DFT results

Sr3Sc2O5Te in P4/mmm
functional: DFT (PBEsol)
volume: 17.0 Å³/atom

cesium hexafluoroosmate(V) (CsOsF6) in #148, -3% uniaxial deformation along [1-100]
functional: DFT (PBEsol)
net moment: 0.38 μB/atom

CoCu2In2 in #156, external pressure of 4 GPa
functional: HSE12s
remark: doubtful: the cell isn't fully relaxed
density of states within about 0.2 eV of the Fermi level: 0.229 states/eV per atom
spin polarisation near the Fermi level: -10.31 %
largest spin moment on one atom: 2.037 μB

CaAuAs in #109
functional: PET-OMAD-S (machine-learned potential)
energy of formation: -0.82 eV/atom

GeTiO4 in #65, lattice fixed to that of GeSiO4
functional: HSEsol
calculated band gap: 3.14 eV

SrTi2C2 in #139
functional: r2SCAN meta-GGA
density of states within about 0.2 eV of the Fermi level: 0.404 states/eV per atom

GeSi11C2 in #160
functional: SevenNet-0 (machine-learned potential)
bulk modulus: 82 GPa

Al2C in #164
functional: r²SCAN+D3(BJ)
lattice constant a: 3.064 Å
lattice constant c: 4.453 Å
density: 3.026 g/cm³
mean distance to the nearest neighbour: 2.049 Å

Hf3Zn in #123
functional: DFT-LDA
lowest optical phonon at the zone centre (negative if imaginary): 86.65 cm⁻¹

BaLaAu2As2 in #164
functional: DFT (PBEsol)
lowest optical phonon at the zone centre (negative if imaginary): 60.32 cm⁻¹
resistivity from phonons at 300 K (in the basal plane): 76.39 μΩ cm
resistivity from phonons at 300 K (along c): 2424 μΩ cm
electron-phonon coupling constant λ: 0.564
electrons' mean free path at 300 K: 2.869 nm

Y3BiO2S4 in #8
functional: r2SCAN meta-GGA
energy of formation: -2.36 eV/atom

SrAlPd2Ga in #119
functional: r2SCAN meta-GGA
volume: 20.2 Å³/atom

Hg3BiClI2 in #6
functional: r2SCAN meta-GGA
volume: 37.8 Å³/atom

Ga4CN2O in #121, lattice fixed to that of Al4CN2O
functional: DFT (PBEsol)
lowest optical phonon at the zone centre (negative if imaginary): 167.0 cm⁻¹
mean electronic relative permittivity: 5.992
long-wavelength refractive index (mean over directions): 2.448
birefringence (extraordinary less ordinary index): -0.003

HfMo2SiC4 in #156
functional: DFT (PBEsol)
remark: without LO-TO splitting
top optical phonon: 756 cm-1

CsRb3C4N4 in #42
functional: N12
energy of formation: -0.25 eV/atom

pirquitasite (silver zinc tin sulfide) in #82
functional: DD-r²SCANH
calculated smallest direct gap: 1.885 eV

ZrO2 in P42/nmc, +4.5% shear strain between [100] and [001]
functional: vdW-DF2
energy relative to the unstrained cell: 0.639 meV/atom
shear stress: 0.367 GPa

Ge3Si3C2 in #25
functional: N12
volume: 15.4 Å³/atom

Sr2PdPtCd6 in #38
functional: HSE06 hybrid DFT
energy of formation: -0.44 eV/atom

CaBiAsO6 in #149
functional: DFT (PBEsol)
longitudinal speed of sound in a polycrystal: 5.326 km/s
transverse speed of sound in a polycrystal: 2.889 km/s
elastic Debye temperature: 407.0 K

MgYNO in #26
functional: MACE-MPA-0 (machine-learned potential)
shear modulus (Hill average): 51.94 GPa
Young's modulus (Hill average): 135.8 GPa
Poisson's ratio (Hill average): 0.307
longitudinal speed of sound in a polycrystal: 6.754 km/s
transverse speed of sound in a polycrystal: 3.564 km/s
elastic Debye temperature: 486.0 K

LiTiPtIn in #216
functional: MS2
calculated smallest direct gap: 1.465 eV

beta-magnesium silver antimonide in #129, under biaxial strain of +1.5% in the (100) plane
functional: r2SCAN meta-GGA
lattice constant c: 6.990 Å
density: 6.219 g/cm³
mean distance to the nearest neighbour: 2.913 Å
shortest distance from Ag to its first shell of neighbours: 2.925 Å
longest distance from Ag to its first shell of neighbours: 3.115 Å
strain normal to the (100) plane: -1.128 %

Ge3SeTe2 in #156, under biaxial strain of +1.2% in the (0001) plane
functional: HSE06 hybrid DFT
calculated band gap: 0.89 eV

Ca2Ag in I4/mcm
functional: PET-OMat-S (machine-learned potential)
volume: 31.4 Å³/atom

HfTi3O8 in Pm
functional: HSE06+BSE
binding energy of the lowest direct exciton: 1.071 eV
energy of the lowest bright exciton: 3.762 eV
refractive index at 589 nm with excitons: 2.033

ScPd2Sb in #139
functional: r2SCAN meta-GGA
remark: doubtful
phonon-limited resistivity at 300 K: 106.1 μΩ cm

Co4CuAgAl2 in #65
functional: EAM (force field)
remark: doubtful: the cell and its end members may not have kept one structure
energy of mixing from Co2CuAl and Co2AgAl in the I4/mmm structure: 10.33 meV/atom

MgCd4ZnO6 in #6
functional: HSE06 hybrid DFT
highest zone-centre vibration of the computed cell: 623.1 cm⁻¹
energy of mixing from Mg5ZnO6 and Cd5ZnO6 in the P-4m2 structure: 8.300 meV/atom

magnesium metagermanate ilmenite
functional: r2SCAN meta-GGA
lowest optical phonon at the zone centre (negative if imaginary): 204.4 cm⁻¹
mean electronic relative permittivity: 3.379
long-wavelength refractive index (mean over directions): 1.838
birefringence (extraordinary less ordinary index): -0.081
experiment: MgGeO3 (phase not stated): refractive index 1.759 (at 589 nm, greatest principal value)

Ca2TeF2 in I4/mmm
functional: r2SCAN meta-GGA
calculated band gap: 2.04 eV